DFT results

NbTa$_{2}$C$_{3}$(001) slab [I4/mmm, tetragonal], 13.3-Å-thick slab by DFT (PBE) (remark: doubtful: it includes the strain energy of another functional's geometry) => surface energy γ 1.36 J/m²